Computed values

## H* on EtCp-precovered Ir(211) (1.6 EtCp/nm²), 1.82 nm² cell
optB88-vdW//rev-vdW-DF2 results
remark: the same calculation in rev-vdW-DF2 missed its lab check on clean surfaces; the clean surface's cell may differ in width
ΔE_ads relative to the clean surface (positive = weaker adsorption): 0.00 eV

## Ni(CO)4(ads) on (Ni,Si)-terminated NiSi(111) with Cl preadsorbed at 5.2 nm⁻², 1.16 nm² cell
rev-vdW-DF2 results
remark: this method missed its lab check on clean surfaces; an adsorbed state may be short-lived; it binds differently on the clean surface
ΔE_ads relative to the clean surface (positive = weaker adsorption): 0.79 eV

## CH3CH2I adsorbed on Ru(0001) precovered with 1.3 cod per nm², 1.59 nm² cell, cod: 1,5-cyclooctadiene
RPBE//rev-vdW-DF2 results
remark: the same calculation in rev-vdW-DF2 missed its lab check on clean surfaces; the clean surface's cell may differ in width
ΔE_ads relative to the clean surface (positive = weaker adsorption): 0.27 eV

## SiHI2 on Co/Si-terminated CoSi(100) with 0.6 iPr-dad nm⁻² preadsorbed, 1.56 nm² cell, iPr-dad: 1,4-diisopropyl-1,4-diazabutadiene
r2SCAN+rVV10//rev-vdW-DF2 results
remark: the same calculation in rev-vdW-DF2 missed its lab check on clean surfaces; an adsorbed state may be short-lived; the slab's lower magnetic state isn't used; the clean surface's cell may differ in width
ΔE_ads relative to the clean surface (positive = weaker adsorption): 0.04 eV

## MoO2Br2/Si-terminated Mo3Si(110) with an Br precoverage of 7.4 nm⁻², 1.35 nm² cell
optB88-vdW//rev-vdW-DF2 results
remark: the same calculation in rev-vdW-DF2 missed its lab check on clean surfaces; it may split as it lands; it binds differently on the clean surface
ΔE_ads relative to the clean surface (positive = weaker adsorption): 2.84 eV

## H2 adsorbed on Si-terminated IrSi(011) (axes b < a < c) precovered with 8.9 Cl per nm², 1.57 nm² cell
RPBE//rev-vdW-DF2 results
remark: the same calculation in rev-vdW-DF2 missed its lab check on clean surfaces; it binds differently on the clean surface
ΔE_ads relative to the clean surface (positive = weaker adsorption): 0.20 eV

## H2O2 on O/Rh(111) at an O precoverage of 11.9 atoms/nm², 1.01 nm² cell
optB88-vdW//rev-vdW-DF2 results
remark: the same calculation in rev-vdW-DF2 missed its lab check on clean surfaces; an adsorbed state may be short-lived
ΔE_ads relative to the clean surface (positive = weaker adsorption): -0.09 eV

## MoCl5 on Al/Mo(110) at an Al precoverage of 14.3 atoms/nm², 1.12 nm² cell
RPBE//rev-vdW-DF2 results
remark: the same calculation in rev-vdW-DF2 missed its lab check on clean surfaces; it may split as it lands; an adsorbed state may be short-lived
ΔE_ads relative to the clean surface (positive = weaker adsorption): 1.51 eV

## Al(CH3)3 adsorbed on Al-terminated γ-TiAl(110) precovered with 4.4 N(CH3)2 per nm², 1.37 nm² cell
optB88-vdW//rev-vdW-DF2 results
remark: the same calculation in rev-vdW-DF2 missed its lab check on clean surfaces; an adsorbed state may be short-lived; it may split as it lands; it binds differently on the clean surface
ΔE_ads relative to the clean surface (positive = weaker adsorption): 0.35 eV

## SiCl4 on the Ni-terminated (100) surface of δ-Ni2Si (axes b < a < c) bearing 2.9 CH2CHCH2 species per nm², 1.05 nm² cell
r2SCAN+rVV10//rev-vdW-DF2 results
remark: the same calculation in rev-vdW-DF2 missed its lab check on clean surfaces; it binds differently on the clean surface
ΔE_ads relative to the clean surface (positive = weaker adsorption): 0.63 eV

## CoCp(CO)2 adsorbed on Si-terminated CoSi2(111) precovered with 3.4 (Cp) per nm², 1.49 nm² cell
optB88-vdW//rev-vdW-DF2 results
remark: the same calculation in rev-vdW-DF2 missed its lab check on clean surfaces; the search may have missed a lower arrangement of the layer; it binds differently on the clean surface
ΔE_ads relative to the clean surface (positive = weaker adsorption): 0.48 eV

## Ru(acac)3 adsorbed on Al-terminated RuAl(100) precovered with 14.9 Al per nm², 1.61 nm² cell, acac: acetylacetonate
optB88-vdW//rev-vdW-DF2 results
remark: the same calculation in rev-vdW-DF2 missed its lab check on clean surfaces; the layer is metastable; it binds differently on the clean surface
ΔE_ads relative to the clean surface (positive = weaker adsorption): -0.41 eV